- Ni4AgAl5 (110) surface (#123), 8.1 Å film: PET-OMat-S (machine-learned potential) specific surface energy 1.4 J/m^2